Computed values

- monoclinic HfO2, Tc-on-Hf substitution, net magnetization 3 μB (q = 0), 2 μB (q = -1): DD-r2SCAN (remark: such values missed their lab check) FWHM at 0 K of the luminescence from electron capture by a centre of charge 0 0.54 eV